* bare Ru(0001), C atom (in C6H13S; bonded to 2 H and 2 C; one of 4 alike) of reacted HexSH (split into C6H13S (on Ru) and H (on Ru)), coverage 0.99 per nm²: r²SCAN on r²SCAN+rVV10 geometries (remark: other products may be lower) net Bader charge of the carbon atom in the ground state 0.06 e, Q_Bader of C (final state, incl. core-hole charge) -1.07 e, increase in the adsorbate's Bader electron population with the core hole (an overestimate of the charge transfer) 0.41, range of initial-state C 1s core-level shifts among like atoms (max − min) 0.48 eV
* amorphous SiO₂ surface at a coverage of 4.1 OH per nm², C atom (in C8H18MoN2; bonded to N and 3 C; C-N 1.44 Å, C-C 1.53 Å) of the adsorbed product of the step O-H* + O-Mo(NtBu)2(NMe2)* → (O)2Mo(NtBu)2* + HNMe2 (earlier: Mo(NtBu)2(NMe2)2 binds at O-H and loses NMe2 as HNMe2), adsorbed at an areal density of 0.69/nm²: r²SCAN on r²SCAN+rVV10 geometries (remark: one small patch, and a learned potential made the glass; the surface is metastable, as it has a lower form; the product may have lower forms) net Bader charge of the carbon atom in the ground state 0.43 e, Q_Bader of C (final state, incl. core-hole charge) -0.65 e, increase in the adsorbate's Bader electron population with the core hole (an overestimate of the charge transfer) 0.14
* hydroxylated α-Al₂O₃(0001) (15.3 bridging OH/nm²), C atom (in a molecule with no bond to the surface; bonded to 2 O and C) of intact adsorbed acetic acid, adsorbed at an areal density of 0.73/nm²: r²SCAN on r²SCAN+rVV10 geometries net Bader charge of the carbon atom in the ground state 1.65 e
* amorphous HfO₂ surface at a coverage of 6.7 OH per nm², C atom (bonded to H, O and 2 C) of intact adsorbed AlMe2(OiPr), adsorbed at an areal density of 0.84/nm²: r²SCAN on r²SCAN+rVV10 geometries (remark: one small patch, and a learned potential made the glass) net Bader charge of the carbon atom in the ground state 0.57 e, Q_Bader of C (final state, incl. core-hole charge) -0.55 e, increase in the adsorbate's Bader electron population with the core hole (an overestimate of the charge transfer) 0.13